Computed values

Within HSE06-D3(BJ)//r2SCAN+rVV10 with a CCSD(T) cluster correction, the etch step (*O)SiF3 + *Si-F → *O-*Si + SiF4(g), where the two that stay were already bonded before the step (SiF4 leaving, with a neighbour's F; once the site has reacted with 1 HF) on amorphous SiO2 with 4.1 F per nm² (at the Si that starts bonded to F at 1.56, F at 1.57, F at 1.57 and O at 1.61 Å, whose 1.61 Å bond breaks, 1.45 nm² cell) (remark: r2SCAN+rVV10 missed its lab check on barriers; one patch of a glass that a learned potential made; one site of one small amorphous model; the products lie above the transition state; the saddle covers only part of the step; the saddle may be that of another motion; the surface is metastable, as it has a lower form) is found to have an activation energy Ea of 2.92 eV and an effective barrier (largest energy rise from an earlier to a later state along the pathway, including desorption) of 3.34 eV.
Within HSE06 hybrid DFT, the W-S pair (W_Hf–S_O) in monoclinic HfO₂ (in its lowest form at each charge) (remark: not checked against measurements) is found to have a formation energy change ΔE_form at the VBM for defect charge +2 and a -1.5% hydrostatic change in cell volume of -29 meV, a formation energy change ΔE_form at the VBM for defect charge +2 and a +1.5% hydrostatic change in cell volume of -27 meV, a ΔE_form (-2% biaxial strain, (001) plane, q = +2, EF at VBM) of 193 meV, a ΔE_form (+2% biaxial strain, (001) plane, q = +2, EF at VBM) of -342 meV, a strain-induced shift in formation energy for charge state q = +2 with EF at the valence band maximum, uniaxial stress along [100], ε = -1% of -76 meV and a strain-induced shift in formation energy for charge state q = +2 with EF at the valence band maximum, uniaxial stress along [100], ε = +1% of 62 meV.